Computed values

A Ga atom (bonded to 5 O at 1.81 to 2.15 Å) in Ga2O3 with an amorphous structure (defect-free, quenched sample 3) was studied in HSE06 on r²SCAN geometries (remark: such values missed their lab check; a learned potential made the glass), where its ⁷¹Ga C_Q equals -24.9 MHz.

A Ga atom (bonded to 4 O; to 5 O without the defect; 3.67 Å from the defect) at an O vacancy (charge 0; the missing O was bonded to 1 In, 1 Ga and 1 Zn; nearest metals Zn at 1.5 Å, Ga at 1.6 Å, In at 2.5 Å, Ga at 3.1 Å and Ga at 3.1 Å) in In-Ga-Zn oxide (amorphous, 1:3:2 metal atomic ratio) was studied in LAK on r²SCAN geometries (remark: such values missed their lab check; a learned potential made the glass), where its ⁷¹Ga C_Q equals -26.2 MHz.

A Ga atom (bonded to 5 O; 3.97 Å from the defect) at an O vacancy holding one H (charge +1; as H on metal; the missing O was bonded to 1 In and 2 Ga; nearest metals Ga at 1.9 Å, In at 2.5 Å, Ga at 2.9 Å, Ga at 2.9 Å and Ga at 3.3 Å) in In-Ga-Zn oxide (amorphous, 1:4:1 metal atomic ratio) was studied in HSE06 on r²SCAN geometries (remark: such values missed their lab check; a learned potential made the glass), where its ⁷¹Ga C_Q equals -11.1 MHz.

A Ga atom (bonded to 4 O at 1.82 to 1.94 Å) in amorphous In-Ga-Zn oxide (In:Ga:Zn = 1:2:1) (defect-free, quenched sample 1) was studied in HSE06 on r²SCAN geometries (remark: such values missed their lab check; a learned potential made the glass; the sign means little, as η is near 1), where its ⁷¹Ga C_Q equals 23.7 MHz.